Simulation summary

NbPS [Immm, #71], neutral interstitial P (P(i)), 30-atom supercell, elemental reference states / GGA-PBEsol (remark: doubtful: it includes the strain energy of another functional's geometry) / defect formation energy: 3.13 eV
InAu2Bi [P-6m2], (11-20) surface, 6.6 Å film / GGA-PBE / work function: 4.31 eV